DFT results

compound & symmetry & case & functional & remark & result \\
\hline
Rb2AgTaS4 & Fddd & (010) surface, 6.8 Å film & DFT-LDA & doubtful: it includes the strain energy of another functional's geometry & surface energy 0.23 J/m² \\
ordered Mg$_{0.5}$Zn$_{0.5}$O & I$\bar{4}$2d & neutral magnesium vacancy (V$_\text{Mg}$), (001) biaxial strain ε = +0.75%, 32-atom cell, relative to the pure elements & SCAN & doubtful: it includes the strain energy of another functional's geometry & formation energy 8.57 eV \\
Ti$_3$AuAl$_2$ (110) & P4/mmm & t$_{film}$ = 6.0 Å & r²SCAN+SOC & - & density of states within about 0.2 eV of the Fermi level 1.098 states/eV per atom \\
Sr2SiF8 & C2/m & (001) surface, 4.4 Å film & HSE06 hybrid DFT & - & electron affinity 1.20 eV \\
Zn$_6$SeTe$_5$ & Cm & neutral zinc vacancy (V$_\text{Zn}$) (site 3 of 6), 36-atom host supercell, chemical potentials taken from the elemental phases & GGA-PBEsol & - & formation energy 2.18 eV \\
zirconium orthogermanate (010) & P2$_1$/c & t$_{film}$ = 9.3 Å & WC & - & theoretical band gap 2.90 eV \\
Ti$_2$Pd$_2$Au$_2$InAl & P$\bar{4}$m2 & neutral gold-on-titanium antisite (Au$_\text{Ti}$) (8-fold site), 32-atom host supercell, chemical potentials taken from the elemental phases & HSE06 hybrid DFT & doubtful: it includes the strain energy of another functional's geometry & formation energy 1.34 eV \\
InBiSe$_2$ & R3m & neutral selenium vacancy (V$_\text{Se}$) (site 1 of 2), 28-atom host supercell, chemical potentials taken from the elemental phases & HSE06 hybrid DFT & doubtful: it includes the strain energy of another functional's geometry & formation energy 1.96 eV \\
K$_2$CdSbH (010) & P2$_1$/m & t$_{film}$ = 9.6 Å & HSE06 hybrid DFT & - & ionization potential 3.67 eV \\
Pd$_5$Ge (110) & C2/m & t$_{film}$ = 4.4 Å & HSE06 hybrid DFT & - & work function 5.05 eV \\
Mg3La4Ag & P4/mmm & neutral N interstitial, 32-atom cell & r2SCAN meta-GGA & - & density of states within about 0.4 eV of the Fermi level 0.920 states/eV per atom \\
LaPd7As2 & I4/mmm & (100) surface, 8.3 Å film & GGA-PBEsol & - & work function 4.16 eV \\
molybdenum hemicarbide & - & (11$\bar{2}$0) surface slab, around 10 angstroms thick, outermost molybdenum swapped out for chromium & r2SCAN meta-GGA & doubtful & work function 4.21 eV \\
Al$_3$P$_2$Sb & Imm2 & neutral antimony-on-phosphorus antisite (Sb$_\text{P}$), 54-atom supercell & HSE06 hybrid DFT & - & theoretical widest gap near the Fermi level 1.392 eV; theoretical gap between filled and empty levels 1.392 eV \\
Sr$_2$Cu (010) & Pnma & t$_{film}$ = 4.3 Å & r2SCAN meta-GGA & - & mean distance to the nearest neighbour 2.781 Å; distance between the film's outermost nuclei 2.745 Å; shortest distance between two atoms 2.354 Å \\
CsRbBr$_2$F$_2$ & Cmcm & - & SevenNet-l3i5 (machine-learned potential) & - & shear modulus (Hill average) 6.09 GPa; Young's modulus (Hill average) 16.08 GPa; highest zone-centre vibration of the computed cell 294.9 cm⁻¹; energy of mixing from RbBrF and CsBrF in the I4/mmm structure 5.489 meV/atom; Poisson's ratio (Hill average) 0.320; longitudinal speed of sound in a polycrystal 2.480 km/s \\